Computed values

[SevenNet-l3i5 (machine-learned potential)] TaNbNi2Al4 (Cm), Sn_Ta center, 1 in 4: energy of substitution = 1.33 eV
[HSE03] Sc6Ge2PS3 (C2/m): N(E) within ~0.4 eV of EF = 0.196 states/eV per atom
[r²SCAN] ScSbSeTe2, As substituting for Se in a sheet, 1 in 4 (remark: doubtful): work function = 5.37 eV
[r2SCAN+SOC] MgHfSb (P4/nmm): atomic volume = 22.7 Å^3/atom
[r²SCAN] Ga6AsN5 (P31m): atomic volume = 12.9 Å^3/atom
[r2SCAN+rVV10] CuNi5Se8 (F-43m): N(E) within ~0.4 eV of EF = 0.605 states/eV per atom
[GGA-PBEsol] Ba2IrO4 (I4/mmm), Br substituting for O (next to 1 Ir), 1 in 20: energy of substitution = 2.15 eV
[BEEF-vdW] BaPt3 (R-3m), La_Ba center, 1 in 8 (remark: doubtful: it includes the strain energy of another functional's geometry): energy of substitution = -0.36 eV